According to r2SCAN meta-GGA, the (0 2 3) facet of Nb4GaC2 [#63] has an E_vac − EF of 3.73 eV. According to r2SCAN+rVV10, the (001) surface of POBr2F [Pnma] has a surface energy σ of 0.11 J m-2. According to r2SCAN meta-GGA, Rb2S (rubidium sulfide) [#62] has an enthalpy of formation of -1.20 eV per atom. As measured, Rb2S (Fm-3m) has a formation enthalpy of -361 kJ/mol (298 K). According to HSE06 hybrid DFT, Sc2GeTe4 [#12] has a calculated direct gap Eg^dir of 1.27 eV and a calculated electronic band gap Eg with SOC included of 0.69 eV. At the r2SCAN+rVV10 level, SrAlSi5O2N7 [#1] shows an average volume per atom of 12.1 Å3/atom. At the r2SCAN meta-GGA level, the (1 1 2) facet of MnNi2 [#123] shows a surface energy σ of 2.32 J m-2. At the r2SCAN meta-GGA level, the (1 1 4) facet of MgNi2Si2 [#139] (spin polarisation off) shows an E_vac − EF of 4.22 eV. At the r2SCAN meta-GGA level, NdFe4Al8 [#139] shows a G of 84 GPa and a Young modulus of 201 GPa. At the derived from diffusion Monte Carlo on cohesion (with LDA's fixed nodes) and from the RPA on formation and cohesion (on r2SCAN's orbitals) level, AsSe2 [#5] shows a RPA underestimation of the cohesive energy of 0.17 eV per atom. According to r2SCAN meta-GGA, thortveitite-type cadmium pyroarsenate has a bulk modulus K of 105 GPa. According to r2SCAN meta-GGA, V5Pt [#12] has an enthalpy of formation of -0.32 eV per atom. According to r2SCAN meta-GGA, SrCuSn2 [#63] has a G of 29 GPa and a Young modulus of 74 GPa.